Computed values

r2SCAN run on ordered Hf0.25Ti0.75N (Pm-3m, cubic) (remark: doubtful: it includes the strain energy of another functional's geometry) finished: ΔE_mix vs. Fm-3m HfN and Fm-3m TiN = 17.64 meV/atom